DFT results

formula & system & functional & remark & result \\
\hline
pristine Mo(110) & C atom (in C2H2; bonded to H and C, and to 3 Mo of the surface; one of 2 alike) of reacted C2H4 (split into C2H2 (on Mo) and 2 × H (on Mo)), 0.89 nm⁻² coverage & r²SCAN+rVV10 & other products may be lower & bond length d(C-H) 1.09 Å; d_C-C 1.45 Å; smallest r(C–Mo) to a substrate atom 2.19 Å; longest C–Mo(surf) bond length 2.27 Å; vertical position with respect to the top non-H surface atom prior to adsorption 1.5 Å \\
α-cristobalite SiO$_{2}$(101) surface with 4.9 single silanol groups per nm² & C atom (in C3H7O2Si; bonded to 3 H and Si; one of 2 alike) of the adsorbed product of the step O-SiMe2(NMe2)* + HCOOH → O-SiMe2(O2CH)* + HNMe2 (earlier: SiMe2(NMe2)2 binds at O-H and loses NMe2 as HNMe2), 0.61 nm⁻² coverage & r²SCAN+rVV10 & the product may have lower forms & bond length d(C-H) 1.09 Å; bond length d(C-Si) 1.84 Å; vertical position with respect to the top non-H surface atom prior to adsorption 2.1 Å \\
gaseous (diisopropylamino)silane (SiH3(NiPr2)) & C atom (bonded to 3 H and C; one of 4 alike), isolated molecule & r²SCAN+rVV10 & - & bond length d(C-H) 1.09 Å; d_C-C 1.53 Å \\
clean monoclinic HfO$_{2}$(-111) surface & C atom (in C5HF6O2; bonded to H and 2 C) of reacted hexafluoroacetylacetone (enol) (split into C5HF6O2 (on Hf) and H (on O)), 0.76 nm⁻² coverage & r²SCAN+rVV10 & other products may be lower & bond length d(C-H) 1.08 Å; C-C bond length (min) 1.38 Å; upper end of the C–C bond-length range 1.41 Å; vertical position with respect to the top non-H surface atom prior to adsorption 2.3 Å \\
bare (0001) surface of α-Al$_{2}$O$_{3}$ & C atom (bonded to 3 H and S) of intact adsorbed MeSH, 0.73 nm⁻² coverage & r²SCAN+rVV10 & - & bond length d(C-H) 1.09 Å; bond length d(C-S) 1.82 Å; vertical position with respect to the top non-H surface atom prior to adsorption 2.9 Å \\
clean AlN(10-10) & C atom (bonded to 3 H and C) of intact adsorbed EtSH, 1.08 nm⁻² coverage & r²SCAN+rVV10 & at best metastable, as a reacted form is lower & bond length d(C-H) 1.09 Å; d_C-C 1.52 Å; vertical position with respect to the top non-H surface atom prior to adsorption 3.5 Å \\
Cl/Si(100)-(2×1) (1 ML, one Cl per dimer atom) & C atom (in C2H5; bonded to 2 H and C, and to Si of the surface) of reacted AlEt3 (split into C4H10AlCl (with Cl from the slab, with no bond to the surface) and C2H5 (on Si)), 0.85 nm⁻² coverage & r²SCAN+rVV10 & other products may be lower & bond length d(C-H) 1.10 Å; d_C-C 1.52 Å; C–Si bond length to the surface 1.88 Å; vertical position with respect to the top non-H surface atom prior to adsorption 0.0 Å \\
bare W(110) & C atom (in C6H5S; bonded to H and 2 C, and to W of the surface; C-C 1.44 to 1.47 Å, C-surface W 2.20 Å; one of 2 alike) of reacted PhSH (split into C6H5S (on W) and H (on W)), coverage 0.88 per nm² & r²SCAN+rVV10 & other products may be lower & bond length d(C-H) 1.08 Å; vertical position with respect to the top non-H surface atom prior to adsorption 2.3 Å \\
Ru(0001)-(2×2) with 0.25 ML of O in hcp sites & C atom (bonded to H, 2 C and Ru, and to Ru of the surface) of intact adsorbed RuCp2, 0.99 nm⁻² coverage & r²SCAN+rVV10 & - & bond length d(C-H) 1.14 Å; d_C-C 1.45 Å; bond length d(C-Ru) 2.17 Å; C–Ru bond length to the surface 2.37 Å; vertical position with respect to the top non-H surface atom prior to adsorption 1.2 Å \\
p(2×2)-O/Ir(111) (0.25 ML, fcc hollow) & C atom (bonded to H, 2 C and Zr; one of 5 alike) of intact adsorbed ZrCp(NMe2)3, 0.98 nm⁻² coverage & r²SCAN+rVV10 & - & bond length d(C-H) 1.08 Å; C-C bond length (min) 1.41 Å; upper end of the C–C bond-length range 1.42 Å; bond length d(C-Zr) 2.55 Å; vertical position with respect to the top non-H surface atom prior to adsorption 3.4 Å \\
bare (010) surface of NiSi (space group Pnma, b < a and b < c) & C atom (bonded to H, 2 C and Mg; one of 5 alike) of intact adsorbed MgCp2, 0.89 nm⁻² coverage & r²SCAN+rVV10 & the thin slab distorts; the surface is metastable, as it has a lower form; partly dissociated, with a bond stretched by over 18%; at best metastable, as a reacted form is lower & bond length d(C-H) 1.08 Å; d_C-C 1.42 Å; bond length d(C-Mg) 2.36 Å; vertical position with respect to the top non-H surface atom prior to adsorption 4.6 Å \\
bare CoSi$_{2}$(111) slab whose topmost trilayer is Si–Co–Si & C atom (in CH3; bonded to 3 H, and to Si of the surface) of reacted AlHMe2 (split into CH3Al (on Co and Si), H (on Co and Si) and CH3 (on Si)), 0.91 nm⁻² coverage & r²SCAN+rVV10 & other products may be lower & bond length d(C-H) 1.09 Å; C–Si bond length to the surface 1.89 Å; vertical position with respect to the top non-H surface atom prior to adsorption 1.9 Å \\